First-principles data

harmonic transition-state theory on optB88-vdW//rev-vdW-DF2 run on reaction SiH2Cl2* → SiH2Cl* + Cl* on Ni/Si-terminated NiSi(111) precovered with 1.9 (EtCp) per nm², 1.54 nm² cell (remark: the same calculation in rev-vdW-DF2 missed its lab check on clean surfaces' barriers; only an estimate, as no saddle converged) finished: log₁₀(k_−1/s⁻¹), reverse step, per site with θ = 1 for each reacting adsorbate, T = 300 °C = -2.1
harmonic transition-state theory on rev-vdW-DF2 run on the reaction Mo(PhEt)2* + O* → Mo(cyclo[C(CHCH3)CHCHCHCHCH])(PhEt)* + OH* on Mo(110), PhEt: ethylbenzene (remark: this method missed its lab check on barriers; an adsorbate's ring lies on the surface, and has nearly left its metal) finished: log₁₀(k_−1/s⁻¹), reverse step, per site with θ = 1 for each reacting adsorbate, T = 300 °C = -19.2
harmonic transition-state theory on rev-vdW-DF2 run on reaction SiH2Cl2* → SiH2Cl* + Cl* on Ni-terminated δ-Ni2Si(100) (axes b < a < c) precovered with 5.7 CO per nm², 1.05 nm² cell (remark: this method missed its lab check on clean surfaces' barriers; the layer rearranges into a higher form than its reference, and a lower one may exist; the barrier may be too high, as the path starts above the reactants' lowest state; the saddle has no imaginary mode on a rigid slab; the barrier may be too low, as DFT didn't follow the whole path) finished: log₁₀(k_−1/s⁻¹), reverse step, per site with θ = 1 for each reacting adsorbate, T = 300 °C = 3.2
harmonic transition-state theory on RPBE//rev-vdW-DF2 run on reaction Si2H6* + Cl* → SiH3SiH2* + HCl* on Ru/Si-terminated CsCl-type RuSi(110) precovered with 7.2 Cl per nm², 0.97 nm² cell (remark: an adsorbed state may be short-lived; the surface itself rearranges; an adsorbate has partly split; the barrier may be far too high, as the path may not begin at the reactant's lowest pose; the layer rearranges into a higher form than its reference, and a lower one may exist) finished: log₁₀(k_−1/s⁻¹), reverse step, per site with θ = 1 for each reacting adsorbate, T = 300 °C = 5.6
harmonic transition-state theory on optB88-vdW//rev-vdW-DF2 run on reaction Ir(MeCp)(chd)* → Ir(cyclo[C(CH2)CHCHCHCH])(chd)* + H* on Ir(111), chd: 1,3-cyclohexadiene (remark: the same calculation in rev-vdW-DF2 missed its lab check on barriers; an adsorbate's ring lies on the surface, and has nearly left its metal) finished: log₁₀(k_−1/s⁻¹), reverse step, per site with θ = 1 for each reacting adsorbate, T = 300 °C = -14.6
harmonic transition-state theory on RPBE//rev-vdW-DF2 run on the reaction Si3H8* + Cl* → SiH3SiH2SiH2* + HCl* on Si-terminated Mo3Si(110) precovered with 8.9 Cl per nm², 1.35 nm² cell (remark: the surface itself rearranges; the layer rearranges into a higher form than its reference, and a lower one may exist; an adsorbed state may be short-lived; the barrier may be too high, as the path starts above the reactants' lowest state) finished: log₁₀(k_−1/s⁻¹), reverse step, per site with θ = 1 for each reacting adsorbate, T = 300 °C = -29.2
harmonic transition-state theory on optB88-vdW//rev-vdW-DF2 run on SiH3Cl* → SiH2Cl* + H* on Co-precovered, Si-terminated CoSi2(111) (5.4 Co/nm²), 1.12 nm² cell (remark: the same calculation in rev-vdW-DF2 missed its lab check on clean surfaces' barriers; DFT didn't follow the whole path) finished: log₁₀(k_−1/s⁻¹), reverse step, per site with θ = 1 for each reacting adsorbate, T = 300 °C = 11.8, reactive sticking coefficient at 300 °C (log10) = 0.0
harmonic transition-state theory on RPBE//rev-vdW-DF2 run on the reaction SiH3Cl* → SiH3* + Cl* on Si-terminated tetragonal WSi2(112) precovered with 12.9 O per nm², 1.24 nm² cell (remark: the surface itself rearranges; may include a further rebuilding of the surface) finished: log₁₀(k_−1/s⁻¹), reverse step, per site with θ = 1 for each reacting adsorbate, T = 300 °C = -5.1, log₁₀ of the reaction probability per gas-surface collision at 300 °C, without blocking by the layer = -22.5
harmonic transition-state theory on optB88-vdW//rev-vdW-DF2 run on the reaction Hf(NH3)I3* → HfI3* + NH3* on Hf/N-terminated HfN(100) (remark: the same calculation in rev-vdW-DF2 missed its lab check on barriers; a lower minimum than the products' lies just after the saddle) finished: log₁₀(k_−1/s⁻¹), reverse step, per site with θ = 1 for each reacting adsorbate, T = 300 °C = 7.4
harmonic transition-state theory on RPBE//rev-vdW-DF2 run on the reaction SiH3CH3* → CH3* + SiH3* on Si-terminated tetragonal MoSi2(112) precovered with 16.9 F per nm², 1.24 nm² cell (remark: the surface itself rearranges; the layer rearranges into a higher form than its reference, and a lower one may exist; the layer has a lower arrangement that the search missed; may include a further rebuilding of the surface) finished: log₁₀(k_−1/s⁻¹), reverse step, per site with θ = 1 for each reacting adsorbate, T = 300 °C = -8.8
harmonic transition-state theory on optB88-vdW//rev-vdW-DF2 run on splitting of surface-bound AlH(CH3)2 into surface-bound Al(CH3)2 and H on the Al/Ir-terminated (110) face of IrAl already carrying 7.8 adsorbed chlorine atoms per square nanometer, 1.02 nm² cell (remark: the same calculation in rev-vdW-DF2 missed its lab check on clean surfaces' barriers; the saddle has no imaginary mode on a rigid slab; the layer rearranges into a higher form than its reference, and a lower one may exist; the saddle is mainly another motion than the bond's breaking) finished: log₁₀(k_−1/s⁻¹), reverse step, per site with θ = 1 for each reacting adsorbate, T = 300 °C = 6.3
harmonic transition-state theory on r2SCAN+rVV10//rev-vdW-DF2 run on reaction AlH2(Cp)* → AlH(Cp)* + H* on Al-terminated Ni2Al3(10-11) (remark: the same calculation in rev-vdW-DF2 missed its lab check on barriers) finished: log₁₀(k_−1/s⁻¹), reverse step, per site with θ = 1 for each reacting adsorbate, T = 300 °C = 8.2, reactive sticking coefficient at 300 °C (log10) = 0.0